Formula; Space group; Theory; Formation energy [eV per atom]
RbBrF2; R-3m, no. 166; DFT (r2SCAN); -1.9
HfNiRhSn; F-43m; DFT (r2SCAN); -0.6
Sc4CNSe2; P2/m, no. 10; DFT (r2SCAN); -1.7
Y6Zn2Sb; Immm, no. 71; DFT (r2SCAN); -0.4